{"formula": "diamond cubic Si", "sg": "Fd-3m, cubic", "case": "aluminum–carbon defect pair (Al_Si–C_Si), charge -1, C3v symmetry, local vibrational mode: the highest of 2, 2-fold degenerate", "xc": "PBEsol at r2SCAN's lattice", "harmonic mode frequency ω (64-site supercell, Brillouin zone sampled at one point) [cm⁻¹]": 633}